Calculated properties

| compound | case | functional | remark | smallest-magnitude ¹¹B A-tensor principal component [MHz] | middle ¹¹B hyperfine tensor eigenvalue (ordered by magnitude) [MHz] | largest-magnitude principal value of the ¹¹B hyperfine tensor [MHz] | core polarisation term of the ¹¹B isotropic HFCC [MHz] |
|---|---|---|---|---|---|---|---|
| h-boron nitride | Al(B)–Si(B) pair, at the measured lattice, charge 0, spin 1/2, about C1 symmetry, nucleus: B with 3 N at 1.43 to 1.46 Å, 2.62 Å from the atom with the most spin | HSE06 | in a test radical the isotropic part was over 25% off the all-electron value | -0.36 | -1.83 | -2.57 | -0.24 |